Calculated properties

## Si (space group Fd-3m), Be dopant on the Si lattice site at the Shockley partial with 90° between its line and Burgers vector, Burgers vector 1/6⟨112⟩, line along ⟨110⟩, glide plane (111), core structure: glide set, with the single-period reconstruction, one defect per 15.4 Å of line
r2SCAN results
remark: this method missed its lab check; the clean core has a lower form, which was corrected for
dislocation binding energy with the Fermi level at the middle of the band gap, positive if attractive, defect charge -2 in the bulk and 0 at the dislocation core: 0.71 eV
binding energy to the dislocation in charge state 0 (positive = attractive): 1.10 eV
binding energy to the dislocation in charge state -1 (positive = attractive): 0.76 eV
binding energy to the dislocation in charge state -2 (positive = attractive): 0.29 eV